Computed values

[r2SCAN on HSE06 geometries] hexagonal lanthanum sesquioxide (P-3m1, no. 164), nearest-neighbor H_{i}–Si_{La} pair, charge +1, spin 1/2, about C1 symmetry, nucleus: La with 7 O at 2.34 to 2.80 Å, 3.85 Å from the atom with the most spin (remark: this charge is never the stable one; probably depends on the cell's size): net spin on the atom (in its Voronoi cell) = 0.007 electrons
[HSE06] zircon-type hafnium(IV) silicate, nearest-neighbor H_{i}–F_{O} pair, charge -1, spin 1/2, about C1 symmetry, nucleus: Hf with 7 O at 2.16 to 2.34 Å and 1 F at 2.26 Å, with the most spin (remark: this charge is never the stable one): net spin on the atom (in its Voronoi cell) = 0.599 electrons, net s spin on the atom (in its PAW sphere) = 0.004 electrons, net p spin on the atom (in its PAW sphere) = 0.004 electrons, net d spin on the atom (in its PAW sphere) = 0.573 electrons
[PBEsol on HSE06 geometries] wurtzite AlN (P63mc), Sc on Al's site next to Si on Al's site, charge 0, spin 1/2, about C1 symmetry, nucleus: Al with 4 N at 1.87 to 1.90 Å, 5.32 Å from the atom with the most spin: net spin on the atom (in its Voronoi cell) = 0.011 electrons
[DD-PBE0 on HSE06 geometries] InP (indium monophosphide), Fe_{In}, charge -1, spin 2, about D2d symmetry, nucleus: In with 4 P at 2.54 to 2.57 Å, 4.12 Å from the atom with the most spin, mean of 4 alike: net spin on the atom (in its Voronoi cell) = 0.016 electrons
[r2SCAN on HSE06 geometries] zinc-blende SiGe (F-43m), Ag on Si's site, an ordered alloy, charge -1, spin 1, about C3v symmetry, nucleus: Si with 4 Ge at 2.37 to 2.41 Å, 3.9 Å from the atom with the most spin, mean of 3 alike (remark: the ground state is unsure): net spin on the atom (in its Voronoi cell) = 0.016 electrons
[PBEsol on HSE06 geometries] 3C-carborundum (F-43m, no. 216), Pt_{Si}, 3C polytype, charge 0, spin 1, about Cs symmetry, nucleus: Si with 4 C at 1.84 to 1.88 Å, 3.13 Å from the atom with the most spin (remark: the ground state is unsure): net spin on the atom (in its Voronoi cell) = 0.027 electrons
[DD-PBE0 on HSE06 geometries] β-trisilicon tetranitride, nearest-neighbor Ti_{Si}–Si_{N} pair, charge +2, spin 3/2, on the N site with 3 Si at a mean 1.74 Å, about Cs symmetry, nucleus: Si with 4 N at 1.73 to 1.74 Å, 4.85 Å from the atom with the most spin, mean of 2 alike (remark: the ground state is unsure): net spin on the atom (in its Voronoi cell) = 0.008 electrons
[PBEsol on HSE06 geometries] zinc-blende GaP (F-43m), Nb on Ga's site, charge +1, spin 1/2, about D2d symmetry, nucleus: Ga with 4 P at 2.36 Å, 7.72 Å from the atom with the most spin, mean of 8 alike: net spin on the atom (in its Voronoi cell) = 0.001 electrons